With HSE06 hybrid DFT, we obtain for a cobalt dopant on a platinum site in Cu3Au-type PtCu3 (1 out of 8) (remark: doubtful) a total spin moment ms of the cell of 1.982 Bohr magnetons.
With HSE06 hybrid DFT, we obtain for Ni2CuAl5(11-20) surface [R3m, No. 160] (t_film = 5.6 Å) (remark: doubtful) a DOS near EF (about ±0.2 eV) of 0.333 states/eV per atom.
With r2SCAN meta-GGA, we obtain for Sc2RuGeSi(0 1 0) surface [C2/m, No. 12] (t_film = 4.0 Å) a work function Φ of 3.97 eV.
With TASK, we obtain for PbCd2STe2(11-20) surface [P3m1, No. 156] (t_film = 7.0 Å) an ionisation energy of 5.23 eV.